Formula, Space group, System, Functional, Result
NbNi2, Immm, -, r2SCAN meta-GGA, volume per atom 12.8 Å^3/atom
Sc2Zr2CoNiZn2, I4mm, at 8 GPa, r2SCAN meta-GGA, cell parameter a 4.455 Å; unit cell dimension c 12.89 Å; volumetric mass density 6.758 g/cm3; average distance from each atom to its closest neighbor 2.696 Å; distance from nickel to the closest atom in its first coordination shell 2.667 Å; longest Ni–X distance (X = first-shell neighbor) 2.730 Å